DFT results

Compound, Case, Theory, Remark, Arrhenius desorption activation energy of the intact molecule at 250 °C [eV], log10(A_des / s⁻¹) for molecular desorption at 250 °C, log10 of the molecular desorption rate constant in s⁻¹ at 150 °C, log10 of the molecular desorption rate constant in s⁻¹ at 250 °C, log10 of the molecular desorption rate constant in s⁻¹ at 350 °C
amorphous HfO2 with 6.7 OH per nm², "tetrakis(tert-butoxo)hafnium adsorbed on a full inhibitor layer of (dimethylamino)trimethylsilane (bound by SiMe3(NMe2) + H* → SiC3H9* + C2H7N; 2.5 per nm²), less one molecule per cell,, 1.19 nm² cell", transition-state theory on r²SCAN+rVV10, not checked against measurements; crowded by its periodic images; one patch of a glass that a learned potential made; with estimated vibrations, 1.15, 20.8, 7.1, 9.8, 11.5